Simulation summary

Task: estimate the HSE06 result for S replacing a dangling-bond N atom whose three back-bonds go to Ga, near the Al2O3/GaN(0001) interface (1.2 Å into the GaN from its (000-1) nitrogen-face interface with Al2O3 (interface 2)) (remark: one site in one model; shallow levels aren't counted).
Answer: sole stable charge state within the GaN band gap 0.00 e

Task: estimate the HISS result for an Mg-for-Ga substitution at a Ga dangling bond with three N back-bonds near the interface of Si3N4 on polar GaN surfaces (0.6 Å into the GaN from its (0001) gallium-face interface with Si3N4 (interface 1)) (remark: one site in one model; shallow levels aren't counted).
Answer: sole stable charge state within the GaN band gap 0.00 e